At the DFT (PBEsol) level, the (001) surface of Cs2PdH2 [Pnnm] (13.6 Å film) shows a surface energy of 0.19 J/m².

At the DFT (PBEsol) level, the (10-10) surface of TaCrN [P31m] (13.1 Å film) shows a surface energy of 2.78 J/m².

At the r²SCAN+SOC level, a (110) slab of BiLi [P4/mmm, No. 123] (21.3 Å thick film) (remark: doubtful: it includes the strain energy of another functional's geometry) shows a surface energy of 0.31 J/m².

At the EAM (force field) level, the (110) surface of Ta2AuAl [P4mm] (4.0 Å film) shows a surface energy of 1.43 J/m².

At the DFT (PBEsol) level, the (101) surface of Hf4CuP [P4/mcc] (8.1 Å film) shows a surface energy of 2.04 J/m².

According to DFT (PBEsol), a (110) slab of Mo<sub>5</sub>Ta<sub>4</sub> [I4/mmm, No. 139] (6.8 Å thick film) has a surface energy of 3.01 J/m².

According to PET-MAD-S 1.6 (machine-learned potential), a (10-11) slab of Nb<sub>5</sub>Ta<sub>2</sub> [R-3m, No. 166] (7.9 Å thick film) has a surface energy of 2.63 J/m².

According to SG4, a (110) slab of Ga<sub>2</sub>NiCa [Cmcm, No. 63] (11.2 Å thick film) (remark: doubtful: it includes the strain energy of another functional's geometry) has a surface energy of 1.35 J/m².

At the DFT (PBEsol) level, a (010) slab of Ga<sub>2</sub>Co<sub>3</sub>Mn [Cmmm, No. 65] (11.9 Å thick film) shows a surface energy of 1.69 J/m².

According to MEAM (force field), a (11-20) slab of CoFe<sub>5</sub> [P-3m1, No. 164] (7.9 Å thick film) has a surface energy of 2.36 J/m².

According to PET-OMat-S (machine-learned potential), hexagonal Al3MnY3Si2(10-10) [P-62m] (5.9 Å film) (remark: not the ground state) has a surface energy of 1.29 J/m².

According to vdW-DF3-opt1, the (11-20) surface of BaPdGe2 [R-3m] (12.8 Å film) (remark: doubtful: it includes the strain energy of another functional's geometry) has a surface energy of 0.88 J/m².

At the DFT (PBEsol) level, a (110) slab of GaCaI<sub>3</sub> [C2/m, No. 12] (12.9 Å thick film) shows a surface energy of 0.19 J/m².

At the r²SCAN+SOC level, a (001) slab of SnPt<sub>4</sub> [Imma, No. 74] (22.0 Å thick film) (remark: doubtful: it includes the strain energy of another functional's geometry) shows a surface energy of 1.75 J/m².

According to DFT (PBEsol), a (100) slab of NiRu<sub>4</sub>V<sub>3</sub> [I4/mmm, No. 139] (4.2 Å thick film) has a surface energy of 2.71 J/m².

At the DFT-LDA level, a (110) slab of InZnScMg [F-43m, No. 216] (21.6 Å thick film) (remark: doubtful: it includes the strain energy of another functional's geometry) shows a surface energy of 1.21 J/m².

According to PET-MAD-S 1.6 (machine-learned potential), the (101) surface of Sc5Pd4Zn [P4/mmm] (9.6 Å film) has a surface energy of 1.78 J/m².

At the SG4 level, a (100) slab of SnNiRhLaSb [P4/nmm, No. 129] (4.4 Å thick film) (remark: doubtful: it includes the strain energy of another functional's geometry) shows a surface energy of 1.14 J/m².

At the HSE12s level, a (010) slab of Sn<sub>3</sub>Pd<sub>2</sub>Ca<sub>3</sub> [C2/m, No. 12] (6.9 Å thick film) (remark: doubtful: it includes the strain energy of another functional's geometry) shows a surface energy of 1.10 J/m².

At the DFT (PBEsol) level, a (110) slab of Ag<sub>3</sub>Pt<sub>2</sub> [P4<sub>2</sub>/m, No. 84] (8.9 Å thick film) shows a surface energy of 1.79 J/m².

According to DFT-LDA, a (010) slab of Al<sub>5</sub>ZnSc<sub>6</sub> [Cmmm, No. 65] (7.1 Å thick film) (remark: doubtful: it includes the strain energy of another functional's geometry) has a surface energy of 1.60 J/m².

At the MACE-MPA-0+D3(BJ) (machine-learned potential) level, a (110) slab of NbHoBa<sub>2</sub>O<sub>6</sub> [Fm-3m, No. 225] (8.9 Å thick film) shows a surface energy of 1.60 J/m².

According to DFT (PBEsol), the (100) surface of PdZn3 [I4/mmm] (9.2 Å film) has a surface energy of 1.50 J/m².

According to PET-OMat-S+D3(BJ) (machine-learned potential), a (010) slab of CdAg<sub>2</sub>SiSeTe<sub>3</sub> [Cm, No. 8] (8.8 Å thick film) has a surface energy of 0.48 J/m².